Calculated properties

transition-state theory on ωB97M-V//r2SCAN+rVV10 gives the reaction N-H* + Ru(EtCp)2 → N-Ru(EtCp)* + EtCpH (Ru(EtCp)2 = bis(ethylcyclopentadienyl)ruthenium) at a full inhibitor layer of pinacolborane (bound by HBpin + H* → BC6H12O2* + H2; 1.7 per nm²), less one molecule per cell, on a-Si₃N₄ with 4.3 NH₂/nm² and 4.3 NH/nm² (1.16 nm² cell, gas at 10 Pa) (remark: not checked against measurements; its edge-sharing tetrahedra may be unusually reactive; one patch of a glass that a learned potential made; the slab has a lower form; with estimated vibrations) an Arrhenius activation energy of the surface reaction starting from the adsorbed state at 250 °C of 2.77 eV, a log10 of the rate constant from the adsorbed state in s⁻¹ at 250 °C of -13.7, a log10 of the reverse rate constant in s⁻¹ at 250 °C of 9.8, an Arrhenius activation energy of the gaseous product's desorption step, 250 °C of 0.82 eV, a lg(k_des/s⁻¹) for gaseous product desorption, T = 250 °C of 10.5 and a log10 of the reactive uptake coefficient at 250 °C of -20.6.

transition-state theory on rev-vdW-DF2//r2SCAN+rVV10 predicts that tris(methylcyclopentadienyl)yttrium adsorbed on a full inhibitor layer of aniline (bound by aniline + OH* → C6H6N* + H2O; 4.2 per nm²) on amorphous HfO2 with 6.7 OH per nm² (1.19 nm² cell) (remark: not checked against measurements; one patch of a glass that a learned potential made; with estimated vibrations) has an activation energy for molecular desorption from the Arrhenius equation at 250 °C of 0.65 eV, a 150 °C rate constant for desorption as the intact molecule, as log10(k/s⁻¹) of 10.4, a 250 °C rate constant for desorption as the intact molecule, as log10(k/s⁻¹) of 11.9 and a 350 °C rate constant for desorption as the intact molecule, as log10(k/s⁻¹) of 12.9.

transition-state theory on r2SCAN+rVV10 gives the reaction O-H* + Ru(tmm)(CO)3 → O-Ru(CO)3(tmm·H)* (Ru(tmm)(CO)3 = tricarbonyl(trimethylenemethane)ruthenium) at a full inhibitor layer of 3-hexyne (bound by hexyne + H* → C6H11*; 2.8 per nm²) on wurtzite CoO(0001) with 5.7 bridging OH per nm² (a model of native cobalt oxide) (1.40 nm² cell, gas at 10 Pa) (remark: not checked against measurements; from a constrained structure, not a true saddle; with estimated vibrations) an Arrhenius activation energy of the surface reaction starting from the adsorbed state at 250 °C of 3.37 eV, a log10 of the attempt frequency for reaction from the adsorbed state in s⁻¹ at 250 °C of 12.9, a log10 of the rate constant from the adsorbed state in s⁻¹ at 250 °C of -19.5 and a log10 of the reactive uptake coefficient at 250 °C of -34.3.

transition-state theory on r2SCAN+rVV10 gives MoO2Cl2 adsorbed on a full inhibitor layer of bis(dimethylamino)dimethylsilane (bound by SiMe2(NMe2)2 → SiC4H12N* + C2H6N*; 1.3 per nm²) on bare TiSi₂ (C54) (001) (1.57 nm² cell) (remark: not checked against measurements; the slab has a lower form; with estimated vibrations) an activation energy for molecular desorption from the Arrhenius equation at 400 °C of 4.85 eV, a log10 of the desorption prefactor of the molecularly adsorbed species in s⁻¹ at 400 °C of 17.9, a 250 °C rate constant for desorption as the intact molecule, as log10(k/s⁻¹) of -28.9, a 400 °C rate constant for desorption as the intact molecule, as log10(k/s⁻¹) of -18.4 and a 550 °C rate constant for desorption as the intact molecule, as log10(k/s⁻¹) of -11.8.

r2SCAN+rVV10 predicts that the reaction Si-H* + SiH3Cl → Si-Cl* + SiH4 on hydrogen-passivated Si₀.₅Ge₀.₅(100)-(2×1) surface with a single H on every dimer atom (1.22 nm² cell) (remark: one random arrangement of the alloy) has a Si–Cl separation at the saddle point for the bond that forms of 2.60 Å, a Si–H separation at the saddle point for the bond that forms of 1.61 Å, a d_TS(Si–H) of the bond cleaved in the reaction of 1.65 Å and a lower bound on the saddle-point imaginary frequency of 208 1/cm.

transition-state theory on HSE06-D3(BJ)//r2SCAN+rVV10 predicts that H2 adsorbed on a full inhibitor layer of butyltrihydroxysilane (bound by Si(nBu)(OH)3 → SiC4H11O3* + H*; 2.8 per nm²) on methylated amorphous SiO2 (a model of SiOCH), with 2.8 Si-CH3 and 1.4 OH per nm² (1.45 nm² cell, gas at 10 Pa) (remark: r2SCAN+rVV10 missed its lab check on layers' densities and losses; one patch of a glass that a learned potential made; the slab may have a lower form) has a log10 of the equilibrium fractional coverage by the intact molecule at 250 °C, ignoring reactions of -7.0.

transition-state theory on optB88-vdW//r2SCAN+rVV10 gives the reaction Ru(tmm)(CO)3 → C7H5O3Ru* + H* (by C-H scission; Ru(tmm)(CO)3 = tricarbonyl(trimethylenemethane)ruthenium) at a full inhibitor layer of aniline (bound by aniline → C6H6N* + ½ H2; 3.0 per nm²), less one molecule per cell, on bare Rh(111) slab (0.99 nm² cell, gas at 10 Pa) (remark: not checked against measurements; assumes that the H is carried off; its electronic state is in doubt; r2SCAN+rVV10's magnetism here may be an artefact; with estimated vibrations) a log10 of the net rate per site in s⁻¹ at 150 °C, ignoring competing reactions of -1.0, a log10 of the net rate per site in s⁻¹ at 250 °C, ignoring competing reactions of -1.3 and a log10 of the net rate per site in s⁻¹ at 350 °C, ignoring competing reactions of -1.4.

r2SCAN+rVV10 predicts that the reaction MoCl5 → MoCl4* + Cl* at a full inhibitor layer of octylphosphonic acid (bound by OctPO3H2 → PC8H18O3* + ½ H2; 5.0 per nm²), less one molecule per cell, on clean TiN(100) (1.78 nm² cell) (remark: an unconfirmed saddle) has a Bader partial charge on the reacting Ti atom in the transition-state structure of 1.90 e, a Bader partial charge on the reacting Mo atom in the transition-state structure of 1.74 e and a Bader partial charge on the reacting Cl atom in the transition-state structure of -0.71 e.

rev-vdW-DF2//r2SCAN+rVV10 predicts that MoCl5 adsorbed on a full inhibitor layer of butanal (bound by butanal → C4H7O* + ½ H2; 6.1 per nm²), less one molecule per cell, on bare Co(0001) slab (1.47 nm² cell) (remark: not checked against measurements; it binds more strongly between the inhibitors; the adsorbed precursor is ionized, so this holds only at about one per cell; the inhibitors move aside, over an unknown barrier; the reference layer relaxed to a lower form) has a molecular adsorption energy (negative if bound) of -1.07 eV.

r2SCAN+rVV10 predicts that the reaction Mo(NtBu)2(NMe2)* + H2 → MoH(NtBu)2* + HNMe2 on a-Ta₂O₅ (4.7 OH/nm²) after the reaction O-H* + Mo(NtBu)2(NMe2)2 → O-Mo(NtBu)2(NMe2)* + HNMe2 (1.27 nm² cell) (remark: one patch of a glass that a learned potential made; the reference surface relaxed to a lower form; the slab has a lower form) has a H–N separation at the saddle point for the bond that forms of 1.50 Å, a Mo–H separation at the saddle point for the bond that forms of 1.90 Å, a H-H distance at the transition state, for a bond that the reaction breaks of 0.95 Å, a d_TS(Mo–N) of the bond cleaved in the reaction of 2.11 Å, a lower bound on the saddle-point imaginary frequency of 1113 1/cm and a ZPE(TS) − ZPE(separated reactants) of 0.12 eV.

transition-state theory on optB88-vdW//r2SCAN+rVV10 predicts that the reaction C2H3O2* + H2 → AcOH + H* at a full inhibitor layer of acetic acid (bound by AcOH → C2H3O2* + ½ H2; 5.2 per nm²) on distorted cubic TaN(100), bare (1.54 nm² cell, gas at 10 Pa) (remark: r2SCAN+rVV10 missed its lab check on layers' densities and losses; a structure isn't fully relaxed; the ideal slab's distortion is peculiar to this cell; the top comes before the co-reactant splits) has an Arrhenius activation energy of the surface reaction starting from the adsorbed state at 250 °C of 1.22 eV, a log10 of the rate constant from the adsorbed state in s⁻¹ at 250 °C of 0.7, a log10 of the reverse rate constant in s⁻¹ at 250 °C of 12.5 and a log10 of the reactive uptake coefficient at 250 °C of -24.8.

transition-state theory on optB88-vdW//r2SCAN+rVV10 predicts that the reaction Ru(tmm)(CO)3 → C7H5O3Ru* + H* (by C-H scission, on the surface's metal atoms; Ru(tmm)(CO)3 = tricarbonyl(trimethylenemethane)ruthenium) on (2×1)-O/W(110) with 1/2 ML of O at 3-fold sites (1.13 nm² cell, gas at 10 Pa) (remark: r2SCAN+rVV10 missed its lab check on sticking probabilities; a lower, reacted state exists; a structure isn't fully relaxed; the saddle may be that of another motion) has a log10 of the reverse rate constant in s⁻¹ at 250 °C of 2.8 and a log10 of the reactive uptake coefficient at 250 °C of -6.2.